First-principles data

single Cd atom on suspended single-layer GaS with one V_S in the top face
functional: rev-vdW-DF2 on r²SCAN+rVV10 geometries
remark: the same calculation in r2SCAN+rVV10 missed its lab check
energy relative to the free atom (at the transition state for passing through): 1.83 eV
energy relative to an adatom on the pristine sheet (at the transition state for passing through): 1.94 eV

one Br atom on free-standing monolayer h-BN with a four-atom hole (one N and its three neighbours)
functional: rev-vdW-DF2 on r²SCAN+rVV10 geometries
remark: r2SCAN+rVV10 missed the one such barrier measured; bonds of the sheet break open; the top is no saddle, but the path's highest minimum; partly strain, at r2SCAN+rVV10's lattice constant
energy relative to the free atom (at the transition state for passing through): -1.19 eV
energy relative to ½ Br2 (at the transition state for passing through): 0.05 eV
energy relative to an adatom on the pristine sheet (at the transition state for passing through): -0.60 eV

one Sc atom on suspended single-layer 1T-TiS2 with a closest-spaced pair of V_S, one per face
functional: r²SCAN+rVV10
remark: this method missed its lab check; the empty opening is metastable
energy relative to the free atom (at the transition state for passing through): -4.42 eV
energy relative to bulk Sc (at the transition state for passing through): -0.23 eV
energy relative to an adatom on the pristine sheet (at the transition state for passing through): 1.75 eV

one Zr atom on a perfect InSe monolayer without a substrate
functional: HSE06+rVV10 on r²SCAN+rVV10 geometries
remark: the same calculation in r2SCAN+rVV10 missed its lab check; may not be converged; the highest hop lies on one face, not in the crossing
energy relative to the free atom (at the transition state for passing through): -2.01 eV

one S atom on free-standing monolayer h-BN with a six-atom hole (one ring) whose 6 rim atoms each carry one H
functional: HSE06-D3(BJ) on r²SCAN+rVV10 geometries
remark: r2SCAN+rVV10 missed the one such barrier measured; bonds of the sheet break open; partly strain, at r2SCAN+rVV10's lattice constant
energy relative to the free atom (at the transition state for passing through): 1.07 eV
energy relative to an adatom on the pristine sheet (at the transition state for passing through): 1.84 eV

one Se atom on free-standing monolayer 1H-WSe2 with two Se vacancies, one in each face and as close as they can be
functional: HSE06-D3(BJ) on r²SCAN+rVV10 geometries
remark: r2SCAN+rVV10 missed the one such barrier measured; bonds of the sheet break open; changing places with one of the sheet's atoms may be far easier; partly strain, at r2SCAN+rVV10's lattice constant
energy relative to the free atom (at the transition state for passing through): -3.08 eV
energy relative to an adatom on the pristine sheet (at the transition state for passing through): -1.67 eV

Zr adatom on freestanding 1T-PtSe2 (monolayer) with an isolated Pt vacancy
functional: rev-vdW-DF2 on r²SCAN+rVV10 geometries
remark: the same calculation in r2SCAN+rVV10 missed its lab check; may not be converged; the atom pulls one of the sheet's from its place
energy relative to the free atom (at the transition state for passing through): -6.30 eV
energy relative to an adatom on the pristine sheet (at the transition state for passing through): -2.24 eV